First-principles data

According to hybrid DFT (HSE06), H_ad–Ni_Mo complex, free-standing 2H-phase MoS2 single layer (remark: such sites, shapes and spins missed their lab check) has a distance from the Ni atom to its nearest neighbour, S (charge -1) of 2.18 Å, a Bader charge of the Ni atom (charge -1) of 0.53 e, a distance from the H atom to its nearest neighbour, S (charge -1) of 1.35 Å, a height of the H atom above the sheet's outer atomic plane (charge -1) of 1.13 Å, a Bader charge of the H atom (charge -1) of -0.02 e and a net spin moment (charge -2) of 1 μB.